We ran HISS on BaSrUNiO6 (F-43m) (remark: doubtful) and found that its hole mass (harmonic mean over directions) is 1.119 m_e and its highest zone-centre vibration of the computed cell is 825.2 cm⁻¹.
We ran rVV10 on a nanosheet of ordered Hf0.6Zr0.2Ti0.2Se2 (Cm) (1 layer) and found that its electron affinity is 5.38 eV.
We ran DFT (r2SCAN) on the neutral V_Zr defect (site 1 of 2) in ordered Hf0.6Zr0.4N (Cm) (30-atom cell) and found that its mean outward shift of the defect site's first shell of neighbours is 0.271 Å and its largest shift of a host atom is 0.305 Å.
When VSnS4 (C2/m) is calculated with DFT (LDA), the net moment is 0.11 μB/atom.
When Mg4La4N4S3O (Cm) is calculated with DFT (r2SCAN), the hole mass (harmonic mean over directions) is 1.440 m_e.
When the neutral H_i defect in TlCdF2Cl (P4mm) (30-atom cell) is calculated with rVV10, the calculated widest gap near the Fermi level is 2.028 eV and the calculated gap between filled and empty levels is 0.000 eV.
We ran hybrid DFT (HSE06) on Na2ThAs2(10-11) surface (P-3m1) (6.9 Å film) and found that its surface energy is 1.15 J/m2.
When the Li_Mn defect in CsMnAs (P4/nmm) (1 in 8) is calculated with DFT (LDA) (remark: doubtful: the cell's symmetry or starting geometry may have kept it from a lower structure), the density of states within about 0.4 eV of the Fermi level is 0.588 states/eV per atom, the spin polarisation near the Fermi level is 10.77 % and the net spin moment of the cell is 3.601 μB.
We ran r2SCAN+rVV10 on Cs2RbMnO4(100) surface (Imm2) (9.4 Å film) and found that its ionization energy is 3.07 eV.
When Sr2P2O7(110) surface (C2/m) (5.7 Å film) is calculated with r2SCAN+D3(BJ)-ATM, the ionization energy is 5.51 eV.
When TiCo2Al2 (R3m) is calculated with DFT-PBEsol, the elastic constant C13 is 103.1 GPa, the elastic constant C33 is 299.8 GPa, the elastic constant C44 is 39.23 GPa, the largest spin moment on one atom is 0.714 μB, the Poisson's ratio (Hill average) is 0.377 and the longitudinal speed of sound in a polycrystal is 5.856 km/s.
We ran DFT-PBEsol on HgSnSe (P3m1) and found that its energy of formation is -0.24 eV/atom.